DFT results

Cd<sub>2</sub>Zn<sub>3</sub>S<sub>3</sub>Se<sub>2</sub> (Cm), As on the S site (AsS) (next to 4 Zn), 1-in-9 replacement by PBE (remark: doubtful: the moment doesn't fit the electron count, so bands are partly filled on this k-mesh) → total spin moment m<sub>s</sub> of the cell 0.688 μ_B, largest atomic spin magnetic moment 0.097 μ_B
Sc2AlN3 (P-3m1), (10-10) surface, 5.3 Å film by vdW-DF (remark: doubtful: it includes the strain energy of another functional's geometry) → specific surface energy 2.7 J/m²
Hf<sub>2</sub>Nb<sub>3</sub> (Fmmm), (010) facet, 7.4 Å thick layer by PBE → mean nearest-neighbour distance 2.827 angstrom, extent of the slab's atomic coordinates along the surface normal 4.999 angstrom, smallest interatomic separation 2.725 angstrom
ferroelectric lithium metaniobate (R3c), (11-20) facet, 10.4 Å thick layer by PBE → valence band maximum below the vacuum level 6.7 eV
RuRhGa<sub>2</sub> (Fm-3m), (110) facet, 4.2 Å thick layer by PBEsol → mean nearest-neighbour distance 2.584 angstrom, extent of the slab's atomic coordinates along the surface normal 2.317 angstrom, smallest interatomic separation 2.575 angstrom
Co<sub>10</sub>Ag<sub>3</sub>Pd (Pm) by PBE → mean nearest-neighbour (NN) distance of palladium for a coordination number of 12 2.676 angstrom, mean nearest-neighbour (NN) distance of silver for a coordination number of 12 2.708 angstrom
TiSiN<sub>2</sub>O (Cc), (010) facet, 8.7 Å thick layer by PBEsol → calculated smallest direct gap 1.766 eV
Ti<sub>2</sub>NbCAs<sub>2</sub> (P3m1) by PBEsol → a-axis length 3.318 angstrom, unit-cell edge length c 9.194 angstrom
PbSnSSe (R3m), (11-20) facet, 6.3 Å thick layer by HSE06@PBE → calculated bandgap 0.6 eV
KYF<sub>2</sub>I<sub>2</sub> (R3m), 2D sheet, layer count 1 by LDA → cleaving energy 0.6 J/m²
Ga<sub>8</sub>P<sub>5</sub>N<sub>3</sub> (I-4m2) by WC (remark: doubtful: it includes the strain energy of another functional's geometry) → mixing energy relative to GaN and GaP in the F-43m structure 207.2 meV per atom
Si2CGe (P3m1) by PET-MAD-S 1.6 (machine-learned potential) → V/N 15 A^3/atom
ZnGa2S4, Cu substituting for Zn in a sheet, 1 in 4 by LDA (remark: doubtful: it includes the strain energy of another functional's geometry) → substitution energy E<sub>sub</sub> 1.2 eV
MgZnSnGeN<sub>4</sub> (P1) by PET-OMat-S (machine-learned potential) → formation enthalpy -0.3 eV per atom
WMoS2Se2 (Pm), sheet, 1 layer by r²SCAN+rVV10 (remark: doubtful) → electron affinity 4.4 eV
WMoPt<sub>3</sub>Al<sub>7</sub> (P312) by rev-vdW-DF2 → average DOS within approximately ±0.4 eV of the Fermi level 0.431 states/eV per atom
ordered Mg<sub>0.5</sub>Zn<sub>0.5</sub>Te (R3m), (11-20) facet, 8.8 Å thick layer by PET-OMat-S (machine-learned potential) → specific surface energy 0.3 J/m²
2H-carborundum (P6<sub>3</sub>mc), neutral Li interstitial defect (Li<sub>i</sub>), 36-site supercell by HSEsol → calculated largest spacing between adjacent energy levels near the Fermi level 2.949 eV, calculated HOMO-LUMO gap 0.000 eV; vs expt.: undoped SiC (2H, P63mc): band gap 3.3 eV
B1 lithium chloride, (110) facet, 7.2 Å thick layer by optB88-vdW → specific surface energy 0.5 J/m²
CoNiSi4 (R-3m), (11-20) surface, 5.7 Å film by SevenNet-l3i5 (machine-learned potential) → specific surface energy 1.5 J/m²
CoPd<sub>5</sub>I<sub>2</sub> (I4/mmm), 2D sheet, 2 ML by LDA → average DOS within approximately ±0.2 eV of the Fermi level 1.442 states/eV per atom, spin polarisation near the Fermi level -58.63 %, largest atomic spin magnetic moment 2.288 μ_B
In<sub>3</sub>P<sub>2</sub>Sb (I-4m2), (100) facet, 6.5 Å thick layer by PBEsol → electron affinity 4.6 eV
MnP-type nickel monosilicide (Pnma), (001) facet, 11.2 Å thick layer by PBE → average DOS within approximately ±0.2 eV of the Fermi level 0.402 states/eV per atom
CuFeI<sub>4</sub> (P2/m) by rev-vdW-DF2 → formation enthalpy -0.4 eV per atom
TiNbCN (R3m), (11-20) facet, 6.1 Å thick layer by PBEsol → work function φ 3.8 eV
FePd<sub>2</sub>Pt (Fmmm) by PBE → mass per unit volume 13.09 g/cm3, mean nearest-neighbour distance 2.714 angstrom, a-axis length 5.515 angstrom, unit-cell parameter b 7.630 angstrom, unit-cell edge length c 11.19 angstrom, mean nearest-neighbour (NN) distance of palladium for a coordination number of 12 2.761 angstrom
NbMo (I41/amd) by PET-OMat-S (machine-learned potential) → V/N 17 A^3/atom
BeSnAs<sub>2</sub> (R3m), (11-20) facet, 7.9 Å thick layer by LDA → specific surface energy 0.8 J/m²
huanzalaite (magnesium wolframate) by PBE → smallest interatomic separation 1.813 angstrom
WReSe<sub>4</sub> (Cm), 2D sheet, 2 ML by optB88-vdW → average DOS within approximately ±0.2 eV of the Fermi level 0.393 states/eV per atom
CdSbSe3, neutral Sb vacancy in a sheet, 30-atom cell, from the pure elements by MACE-MPA-0 (machine-learned potential) → E<sub>f</sub> 1.1 eV
WMoGeSi3 (P4mm) by WC → average DOS within approximately ±0.4 eV of the Fermi level 0.155 states/eV per atom